Simulation summary

With r2SCAN+U, we obtain for rhombohedral SrNi3(CO3)4 (space group #155) a per-axis rms displacement of Sr atoms from equilibrium at 298 K of 0.094 Å, a per-axis rms displacement of Ni atoms from equilibrium at 298 K of 0.076 Å, a per-axis rms displacement of C atoms from equilibrium at 298 K of 0.079 Å and a per-axis rms displacement of O atoms from equilibrium at 298 K of 0.101 Å. With r2SCAN+rVV10, we obtain for monoclinic Nb2Te3 (space group #12) a per-axis rms displacement of Nb atoms from equilibrium at 298 K of 0.089 Å and a per-axis rms displacement of Te atoms from equilibrium at 298 K of 0.085 Å. With r2SCAN, we obtain for GeNb2O6 (space group R3m) a per-axis rms displacement of Ge atoms from equilibrium at 298 K of 0.101 Å, a per-axis rms displacement of Nb atoms from equilibrium at 298 K of 0.074 Å and a per-axis rms displacement of O atoms from equilibrium at 298 K of 0.094 Å. With r2SCAN+U, we obtain for monoclinic SrNi2O4 (space group #11) a per-axis rms displacement of Sr atoms from equilibrium at 298 K of 0.086 Å, a per-axis rms displacement of Ni atoms from equilibrium at 298 K of 0.062 Å and a per-axis rms displacement of O atoms from equilibrium at 298 K of 0.078 Å.